Calculated properties

crystal  symmetry  case  functional  remark  result
ordered RbCl₀.₂I₀.₈(100)  Immm, no. 71  film 10.0 angstroms in thickness  rMS-RPBEl  -  electron affinity χ 1.2 eV
La₂Pd₂Ge  P4/mbm, no. 127  -  MACE-MPA-0 (machine-learned potential)  -  heat of formation -0.8 eV/atom
ScTe  P6₃/mmc, no. 194  selenium atom occupying a tellurium lattice site (site 2 of 2), 1 out of 16  r2SCAN meta-GGA  -  lattice parameter a 4.109 angstrom; c lattice constant 13.75 angstrom; ⟨d⟩ from the doped site to its 6 NNs 2.794 angstrom; relative change in volume per atom -1.110 %
Zr₂Ru₃PdSi₃(010)  Amm2, no. 38  film 10.9 angstroms in thickness  r2SCAN meta-GGA  -  mean nearest-neighbour distance 2.484 angstrom; slab thickness d between the centres of the outermost atoms 9.489 angstrom; separation of the closest pair of atoms 2.346 angstrom
Ni2TeSe3  C2/m  -  DFT-LDA  -  D(E) averaged from about 0.4 eV below to about 0.4 eV above E_F 0.520 states/eV per atom
Pt₄Cu₅Al(001)  P1̄, no. 2  film 11.5 angstroms in thickness  HSE06 hybrid DFT  -  D(E) averaged from about 0.2 eV below to about 0.2 eV above E_F 0.251 states/eV per atom
V5Ir4Pt  P4/mmm  -  SevenNet-l3i5 (machine-learned potential)  -  bulk modulus B 266 GPa
ordered Ga₀.₆Al₀.₄P  C2, no. 5  antimony atom occupying a phosphorus lattice site (site 3 of 3), 1 out of 15  optB86b-vdW  doubtful: it includes the strain energy of another functional's geometry  substitution energy E_sub 1.1 eV